Calculated properties

interfacial N dangling bond backed by three Ga, with F added, in SiO2 on the polar faces of Al0.25Ga0.75N, d = 1.1 Å into Al0.25Ga0.75N, interface 2: N-polar Al0.25Ga0.75N(000-1)/SiO2 by HISS (remark: one site in one model; a metastable level in HSE06; a lower structure may be missing; the carrier is trapped on other atoms nearby; the same calculation in HSE06 missed its lab check) -> +2/+1 CTL relative to the Al0.25Ga0.75N VBM 0.05 eV, +1/0 CTL relative to the Al0.25Ga0.75N VBM 1.11 eV
a Si dangling bond (backed by three N) with added O near the interface of Si3N4 on the polar faces of Al0.25Ga0.75N, 1.0 Å into the amorphous Si3N4 from interface 2, the N face, (000-1), of Al0.25Ga0.75N against Si3N4 by HISS (remark: one site in one model; a lower structure may be missing; the passivant also bonds to other atoms; its rebonding leaves an atom further out short of a bond; the same calculation in HSE06 missed its lab check) -> +1/-1 CTL relative to the Al0.25Ga0.75N VBM 2.53 eV
N_O near the Al2O3/Al0.25Ga0.75N(0001) interface, 1.1 Å into amorphous Al2O3 from interface 2 (N face, (000-1), of Al0.25Ga0.75N), site bonded to 3 Al by HISS (remark: one site in one model; the same calculation in HSE06 missed its lab check) -> +1/0 CTL relative to the Al0.25Ga0.75N VBM 1.22 eV, 0/-1 CTL relative to the Al0.25Ga0.75N VBM 2.60 eV